Computed values

When an O atom (bonded to 1 In, 1 Ga and 1 Zn; to 2 In, 1 Ga and 1 Zn without the defect; 2.95 Å from the defect) at an O vacancy (charge 0; the missing O was bonded to 1 In and 2 Ga; nearest metals Ga at 1.6 Å, In at 1.7 Å, Ga at 2.5 Å, Zn at 3.0 Å and Ga at 3.5 Å) in low-density a-InGaZnO4 (ρ = 5.53 g/cm³) is calculated with LAK on r²SCAN geometries (remark: such values missed their lab check; a learned potential made the glass), the ¹⁷O QCC (C_Q) is 3.33 MHz.

When an O atom (bonded to 1 In and 2 Ga; 3.22 Å from the defect) at an O vacancy holding two H (charge +2; as one H on metal and a hydroxyl; the missing O was bonded to 1 In and 2 Ga; nearest metals In at 2.0 Å, Ga at 2.2 Å, Ga at 2.2 Å, Ga at 3.2 Å and In at 3.3 Å) in amorphous indium gallium oxide with an atomic In:Ga ratio of 1:1 is calculated with LAK on r²SCAN geometries (remark: such values missed their lab check; a learned potential made the glass; the structure isn't a minimum in HSE06), the ¹⁷O QCC (C_Q) is 5.06 MHz.

When an O atom (bonded to 1 In, 1 Ga and 2 Zn; 3.44 Å from the defect) at an O vacancy (charge 0; the missing O was bonded to 2 Ga and 1 Zn; nearest metals Ga at 1.6 Å, Ga at 1.7 Å, Zn at 1.8 Å, Ga at 3.7 Å and Zn at 3.9 Å) in amorphous phase of In-Ga-Zn-O with 1:3:2 cation stoichiometry is calculated with r2SCAN (remark: such values missed their lab check; a learned potential made the glass), the ¹⁷O QCC (C_Q) is -1.65 MHz and the EFG tensor asymmetry is 0.72.

We ran r2SCAN on an O atom (bonded to 3 Ga; 2.84 Å from the defect) at interstitial H (charge -1; as H on metal; nearest metals Ga at 1.6 Å, Ga at 2.1 Å, Ga at 2.8 Å, Ga at 2.8 Å and Ga at 3.5 Å) in amorphous form of Ga2O3 (remark: such values missed their lab check; a learned potential made the glass; usually not the lowest form at this charge) and found that its ¹⁷O QCC (C_Q) is 5.08 MHz and its EFG tensor asymmetry is 0.68.

When an O atom (bonded to 1 In and 3 Zn; 2.97 Å from the defect) at interstitial H (charge +1; as a hydroxyl; nearest metals Zn at 2.4 Å, Ga at 2.5 Å, Zn at 2.6 Å, Zn at 2.8 Å and Zn at 2.9 Å) in amorphous phase of In-Ga-Zn-O with 1:3:6 cation stoichiometry is calculated with HSE06 on r²SCAN geometries (remark: such values missed their lab check; a learned potential made the glass), the ¹⁷O QCC (C_Q) is 3.13 MHz.

We ran HSE06 on r²SCAN geometries on an O atom (bonded to 3 In and 1 Ga; 3.45 Å from the defect) at interstitial H (charge -1; as a hydroxyl; nearest metals In at 2.6 Å, In at 2.6 Å, Zn at 2.7 Å, Zn at 2.8 Å and Zn at 3.0 Å) in amorphous phase of In-Ga-Zn-O with 2:1:2 cation stoichiometry (remark: such values missed their lab check; a learned potential made the glass; it may ionize in a larger cell; metals trap two of the electrons, and in HSE06 such forms are almost never as stable as charge +1; includes a lasting rearrangement of the glass) and found that its ¹⁷O QCC (C_Q) is 2.36 MHz.

We ran HSE06 on r²SCAN geometries on an O atom (bonded to 3 In and 2 Zn at 2.01 to 2.61 Å) in amorphous phase of In-Ga-Zn-O with 5:1:3 cation stoichiometry (quenched sample no. 2, free of defects) (remark: such values missed their lab check; a learned potential made the glass) and found that its ¹⁷O QCC (C_Q) is 3.67 MHz.

We ran r2SCAN on an O atom (bonded to 3 In and 1 Zn; 3.25 Å from the defect) at interstitial H (charge -1; as a hydroxyl; nearest metals Ga at 2.3 Å, Zn at 2.5 Å, In at 2.7 Å, In at 2.8 Å and Zn at 2.8 Å) in amorphous In-Ga-Zn oxide (In:Ga:Zn = 2:1:1) (remark: such values missed their lab check; a learned potential made the glass; it may ionize in a larger cell; metals trap two of the electrons, and in HSE06 such forms are almost never as stable as charge +1; includes a lasting rearrangement of the glass) and found that its ¹⁷O QCC (C_Q) is 3.33 MHz and its EFG tensor asymmetry is 0.25.

When an O atom (bonded to 1 Ga and 3 Zn at 1.87 to 2.06 Å) in amorphous phase of In-Ga-Zn-O with 1:1:4 cation stoichiometry (quenched sample no. 4, free of defects) is calculated with r²SCAN with semicore states (remark: such values missed their lab check; a learned potential made the glass), the ¹⁷O QCC (C_Q) is -3.35 MHz.

When an O atom (bonded to 4 In; 3.01 Å from the defect) at an O vacancy (charge 0; the missing O was bonded to 2 In and 1 Zn; nearest metals In at 1.6 Å, In at 2.3 Å, Ga at 2.8 Å, Zn at 2.9 Å and Ga at 3.4 Å) in amorphous In-Ga-Zn oxide (In:Ga:Zn = 3:2:1) is calculated with r2SCAN (remark: such values missed their lab check; a learned potential made the glass), the ¹⁷O QCC (C_Q) is 3.75 MHz and the EFG tensor asymmetry is 0.49.

When an O atom (bonded to 2 Ga; to 2 Ga and 1 Zn without the defect; 2.91 Å from the defect) at an O vacancy (charge +2; the missing O was bonded to 2 Ga and 2 Zn; nearest metals Ga at 2.5 Å, Zn at 2.6 Å, Zn at 3.0 Å, Ga at 3.1 Å and Zn at 3.1 Å) in amorphous gallium zinc oxide with an atomic Ga:Zn ratio of 1:1 is calculated with r2SCAN (remark: such values missed their lab check; a learned potential made the glass), the ¹⁷O QCC (C_Q) is -5.19 MHz and the EFG tensor asymmetry is 0.66.

When an O atom (bonded to 4 Zn; 3.02 Å from the defect) at an O vacancy (charge 0; the missing O was bonded to 1 In and 3 Zn; nearest metals In at 1.2 Å, Zn at 2.0 Å, Zn at 2.4 Å, Zn at 2.8 Å and Zn at 3.3 Å) in amorphous phase of In-Ga-Zn-O with 3:1:1 cation stoichiometry is calculated with HSE06 on r²SCAN geometries (remark: such values missed their lab check; a learned potential made the glass; the sign means little, as η is near 1), the ¹⁷O QCC (C_Q) is -0.93 MHz.

When an O atom (bonded to 1 In and 3 Zn; 3.02 Å from the defect) at interstitial H (charge -1; as a hydroxyl; nearest metals Zn at 2.5 Å, In at 2.6 Å, In at 2.7 Å, Zn at 2.8 Å and In at 2.8 Å) in amorphous indium zinc oxide with an atomic In:Zn ratio of 1:1 is calculated with HSE06 on r²SCAN geometries (remark: such values missed their lab check; a learned potential made the glass; it may ionize in a larger cell; metals trap two of the electrons, and in HSE06 such forms are almost never as stable as charge +1; includes a lasting rearrangement of the glass; the sign means little, as η is near 1), the ¹⁷O QCC (C_Q) is 1.96 MHz.

When an O atom (bonded to 1 In and 2 Zn at 1.87 to 2.10 Å) in amorphous phase of In-Ga-Zn-O with 2:2:1 cation stoichiometry (quenched sample no. 7, free of defects) is calculated with LAK on r²SCAN geometries (remark: such values missed their lab check; a learned potential made the glass), the ¹⁷O QCC (C_Q) is 4.52 MHz.

We ran LAK on r²SCAN geometries on an O atom (bonded to 3 In; 3.95 Å from the defect) at interstitial H (charge -1; as a hydroxyl; nearest metals Zn at 2.3 Å, Ga at 2.4 Å, In at 2.6 Å, In at 2.6 Å and In at 2.9 Å) in amorphous phase of In-Ga-Zn-O with 10:1:1 cation stoichiometry (remark: such values missed their lab check; a learned potential made the glass; it may ionize in a larger cell; metals trap two of the electrons, and in HSE06 such forms are almost never as stable as charge +1; includes a lasting rearrangement of the glass) and found that its ¹⁷O QCC (C_Q) is 4.65 MHz.

When an O atom (of a hydroxyl; neighbours Ga at 1.89 Å (which has 5 O), Zn at 1.93 Å (4 O); H at 0.995 Å; 0.99 Å from the defect) at interstitial H (charge +1; as a hydroxyl; nearest metals Ga at 2.3 Å, Zn at 2.4 Å, Ga at 2.8 Å, In at 3.1 Å and Zn at 3.2 Å) in amorphous phase of In-Ga-Zn-O with 4:2:3 cation stoichiometry is calculated with LAK on r²SCAN geometries (remark: such values missed their lab check; a learned potential made the glass; the sign means little, as η is near 1), the ¹⁷O QCC (C_Q) is -5.23 MHz and the EFG tensor asymmetry is 0.78.

We ran r²SCAN with semicore states on an O atom (bonded to 1 In and 3 Zn at 1.93 to 2.22 Å) in amorphous phase of In-Ga-Zn-O with 3:1:2 cation stoichiometry (quenched sample no. 6, free of defects) (remark: such values missed their lab check; a learned potential made the glass) and found that its ¹⁷O QCC (C_Q) is -2.41 MHz.

We ran r2SCAN on an O atom (bonded to 4 In; 2.99 Å from the defect) at an O vacancy (charge 0; the missing O was bonded to 3 In; nearest metals In at 1.7 Å, In at 2.0 Å, In at 2.1 Å, In at 3.7 Å and In at 3.7 Å) in amorphous In-Ga oxide (In:Ga = 3:1) (remark: such values missed their lab check; a learned potential made the glass; the structure isn't a minimum in HSE06; it may ionize in a larger cell) and found that its ¹⁷O QCC (C_Q) is 3.12 MHz and its EFG tensor asymmetry is 0.39.

When an O atom (bonded to 3 Ga; 3.26 Å from the defect) at interstitial H (charge +1; as a hydroxyl; nearest metals Zn at 2.5 Å, Zn at 2.5 Å, Zn at 2.7 Å, Zn at 2.9 Å and Zn at 3.2 Å) in amorphous gallium zinc oxide with an atomic Ga:Zn ratio of 1:2 is calculated with HSE06 on r²SCAN geometries (remark: such values missed their lab check; a learned potential made the glass; includes a lasting rearrangement of the glass), the ¹⁷O QCC (C_Q) is 5.34 MHz.

We ran HSE06 on r²SCAN geometries on an O atom (bonded to 3 Ga; 2.54 Å from the defect) at an O vacancy (charge +2; the missing O was bonded to 4 Ga; nearest metals Ga at 2.2 Å, Ga at 2.2 Å, Ga at 2.5 Å, Ga at 2.7 Å and Ga at 3.5 Å) in amorphous In-Ga oxide (In:Ga = 1:5) (remark: such values missed their lab check; a learned potential made the glass) and found that its ¹⁷O QCC (C_Q) is 5.96 MHz.

When an O atom (bonded to 2 Ga and 1 Zn; 2.93 Å from the defect) at an O vacancy (charge 0; the missing O was bonded to 2 Ga and 1 Zn; nearest metals Ga at 1.6 Å, Ga at 1.6 Å, Zn at 2.4 Å, Zn at 3.2 Å and Zn at 3.6 Å) in amorphous phase of In-Ga-Zn-O with 1:1:2 cation stoichiometry is calculated with LAK on r²SCAN geometries (remark: such values missed their lab check; a learned potential made the glass), the ¹⁷O QCC (C_Q) is 4.21 MHz.